First-principles data

ordered Sn₀.₇₅Ge₀.₂₅Se (space group Cm, #8), pressure: 0.5 GPa by PBEsol (remark: doubtful) → mean high-frequency relative permittivity 12.21, zero-frequency electronic refractive index (directional average) 3.494
Ba1 Li3 P3 Sr2 (space group R32, #155) by GAM (remark: doubtful) → mean high-frequency relative permittivity 9.656, zero-frequency electronic refractive index (directional average) 3.107
Al2 Mg1 O6 Sn1 (space group R3, #146) by AM05 → mean high-frequency relative permittivity 3.568, zero-frequency electronic refractive index (directional average) 1.889, signed birefringence (nε − nω) -0.040
Li2 Pb1 S2 Se2 Sn1 (space group C2, #5) by r2SCAN → mean high-frequency relative permittivity 6.989, zero-frequency electronic refractive index (directional average) 2.644
ordered Mg₀.₅Cd₀.₅SnO₃ (space group Pm, #6) by r2SCAN → mean high-frequency relative permittivity 3.589, zero-frequency electronic refractive index (directional average) 1.895
O5 Sc2 Se1 Sr3 (space group P4/mmm, #123), cell parameters taken from Sr₃Sc₂O₅Te by r²SCAN+D3(BJ)-ATM → mean high-frequency relative permittivity 4.337, zero-frequency electronic refractive index (directional average) 2.082, signed birefringence (nε − nω) -0.001
ordered Na₀.₅Li₁.₅BeS₂ (space group Cm, #8) by PBEsol → mean high-frequency relative permittivity 4.582, zero-frequency electronic refractive index (directional average) 2.141
La3 O10 Pd4 Y1 (space group Pm, #6) by PBEsol → mean high-frequency relative permittivity 7.496, zero-frequency electronic refractive index (directional average) 2.738
Bi1 La1 Rb2 S3 Te1 (space group Pm, #6) by PBEsol → mean high-frequency relative permittivity 6.590, zero-frequency electronic refractive index (directional average) 2.567
BaSrO2 (space group P4/mmm) by r2SCAN → mean high-frequency relative permittivity 3.714, zero-frequency electronic refractive index (directional average) 1.927, signed birefringence (nε − nω) -0.001
Br1 Ca1 N1 Sr1 (space group P2/m, #10) by LDA → mean high-frequency relative permittivity 5.166, zero-frequency electronic refractive index (directional average) 2.273
ordered MgTe₀.₅Se₀.₅ (space group P4/mmm, #123), superlattice period 1 + 1 by PBEsol (remark: doubtful) → mean high-frequency relative permittivity 7.782, zero-frequency electronic refractive index (directional average) 2.790
K1 O2 Sr1 Tl1 (space group C2/m, #12) by r²SCAN+D3(BJ) → mean high-frequency relative permittivity 4.363, zero-frequency electronic refractive index (directional average) 2.089
CsMg3ZnPAs2 (space group Pmm2) by r2SCAN → mean high-frequency relative permittivity 6.926, zero-frequency electronic refractive index (directional average) 2.632
Sc2SiGeO7 (space group Cm), -2.25% biaxial strain in the (001) plane, other dimensions held by AK13 → mean high-frequency relative permittivity 3.365, zero-frequency electronic refractive index (directional average) 1.835
ordered Mg₂Si₀.₅Ge₀.₅O₄ (space group F4̄3m, #216) by LDA → mean high-frequency relative permittivity 3.182, zero-frequency electronic refractive index (directional average) 1.784, signed birefringence (nε − nω) 0.000
Ca4 N2 Se1 (space group Cmcm, #63) by PBEsol (remark: doubtful) → mean high-frequency relative permittivity 6.843, κl,avg (300 K) 2.706 W/(m·K), average κL at room temperature (isotopically pure) 2.730 W/(m·K), zero-frequency electronic refractive index (directional average) 2.616
ordered LiIn₀.₅Ga₀.₅Se₂ (space group I4̄, #82) by r²SCAN+D4 → mean high-frequency relative permittivity 5.339, zero-frequency electronic refractive index (directional average) 2.311, signed birefringence (nε − nω) 0.082
Al2 As4 B1 Ga1 (space group Pm, #6) by r2SCAN (remark: doubtful) → mean high-frequency relative permittivity 9.874, zero-frequency electronic refractive index (directional average) 3.142
Ag1 Au1 Ba2 Se2 Te4 Y2 (space group Amm2, #38) by PBEsol (remark: doubtful) → mean high-frequency relative permittivity 9.695, zero-frequency electronic refractive index (directional average) 3.114
AgCuAl2Te4 (space group I-4), +3% biaxial strain in the (100) plane, other dimensions held by PBEsol (remark: doubtful) → mean high-frequency relative permittivity 10.07, zero-frequency electronic refractive index (directional average) 3.174
Bi1 I1 Sr2 (space group R3̄m, #166) by PBEsol (remark: doubtful) → mean high-frequency relative permittivity 7.593, zero-frequency electronic refractive index (directional average) 2.756
ordered InSi₀.₅Ge₀.₅O₃ (space group P31m, #157) by r²SCAN+D3(BJ)-ATM → mean high-frequency relative permittivity 3.603, zero-frequency electronic refractive index (directional average) 1.898, signed birefringence (nε − nω) 0.041
Mg2CdZnSe4 (space group Cm) by r²SCAN+D3(BJ)-ATM → mean high-frequency relative permittivity 5.188, zero-frequency electronic refractive index (directional average) 2.278